{"compound": "dication [Pb(C3H4N2)2(H2O)4]²⁺ in water", "system": "pentagonal pyramidal, singlet, ligand bound by 2 ring N, protonated at ring N ×2; ligand, in any protonation state: pyrazole", "method": "B3LYP-D4/C-PCM with 12 explicit outer waters", "mean bond length from Pb to the ligand's ring N [Å]": 2.579, "mean bond length from Pb to water [Å]": 2.736, "number of hydrogen bonds donated to the outer waters": 8, "number of hydrogen bonds accepted from the outer waters": 2}